First-principles data

A surface Ge atom (bonded to 3 Ge, and to C of the adsorbate; 0.5 Å below the adsorbate-free surface's top heavy atom; one of 2 alike) beside intact adsorbed C2H4 on bare Ge(100), with buckled dimers (p(2×2)) (coverage 0.78 per nm²) was studied in r²SCAN ΔSCF on r²SCAN+rVV10 geometries (remark: a 3p hole stands in for the 3d one), where its BE(Ge 3d5/2) relative to E_vac of the surface prior to adsorption (single-line experimental calibration) equals 33.48 eV, its XPS chemical shift of Ge 3d5/2 from the substrate component equals -0.32 eV, its Ge 3d5/2 BE shift from the substrate line (initial-state part only) equals -0.39 eV and its Ge 3d5/2 core-level shift from the substrate line (final-state part only) equals 0.07 eV.